Computed values

HSE06+D3(BJ) run on monoclinic BrCuH6N2 (space group C2/c), phosphorus replacing nitrogen (P_N), substitution level 1/12 finished: calculated largest eigenvalue gap in the neighborhood of the Fermi level = 3.637 eV, calculated ε(lowest unoccupied) − ε(highest occupied) = 3.637 eV
HSE06 hybrid DFT run on wurtzite magnesium telluride, titanium replacing magnesium (Ti_Mg), substitution level 1/24 finished: calculated ε(lowest unoccupied) − ε(highest occupied) = 2.400 eV, net spin magnetic moment per cell = 2 μ_B, maximum local spin moment = 1.633 μ_B
DFT (PBEsol) run on orthorhombic AgAl8Ni6Pt (space group Cmmm), neutral nickel vacancy (V_Ni) (site 1 of 3), periodic cell with 32 atoms finished: DOS near E_F (about ±0.4 eV) = 0.382 states/eV per atom
r2SCAN+SOC run on tetragonal Ag4BaSb2 (space group P42/mnm), (100) surface plane, 12.7 Å thick finished: DOS near E_F (about ±0.2 eV) = 0.271 states/eV per atom
HSE06+D3(BJ) run on monoclinic Hf3S6Te4Zr2 (space group Cm), free-standing 2D crystal, 1L nanosheet (remark: doubtful: it includes the strain energy of another functional's geometry) finished: formation energy = -1.33 eV/atom
DFT-LDA run on W2B (space group I4/mcm), P substituting for B, 1 in 8 finished: DOS near E_F (about ±0.4 eV) = 0.572 states/eV per atom
r2SCAN meta-GGA run on monoclinic CoS4Zr2 (space group Cm), (010) surface plane, 5.4 Å thick finished: net magnetic moment μ = 0.34 Bohr magnetons per atom
DFT-LDA run on hexagonal C2SbSnZr4 (space group P-6m2), (11-20) surface plane, 6.7 Å thick finished: E_vac − E_F = 3.76 eV